Computed values

HISS gives a Ge dangling bond (backed by two Si and one Ge) with added OH near the interface of SiO2 on relaxed Si0.5Ge0.5(001) (0.5 Å into the Si0.5Ge0.5 from interface 2) (remark: one site in one model; the site was built around H, so may be tight; a lower structure may be missing; not checked against measurements) a passivation reaction energy (exothermic negative), exchanging atoms with O$_2$ and H$_2$ gas molecules, Fermi level at mid-gap of Si$_{0.5}$Ge$_{0.5}$ of -3.40 eV and a passivation reaction energy (negative if exothermic) from H$_2$O, releasing 1/2 H$_2$, Fermi level at mid-gap of Si$_{0.5}$Ge$_{0.5}$ of -0.64 eV.